Computed values

According to r2SCAN+rVV10, a surface Ru atom (bonded to 9 Ru, and to 2 C of the adsorbate; level with the adsorbate-free surface's top heavy atom; one of 3 alike) beside the adsorbed product of the step RuCp2 → Ru(C5H5)* + C5H5* on clean Ru(0001) surface (adsorbed at a surface density of 0.99 × 10¹⁴ per cm²) (remark: the product may have lower forms) has a shortest bond length Ru-Ru of 2.59 Å, a longest bond length Ru-Ru of 2.74 Å, a shortest bond length Ru-C (to the adsorbate) of 2.17 Å and a longest bond length Ru-C (to the adsorbate) of 2.53 Å.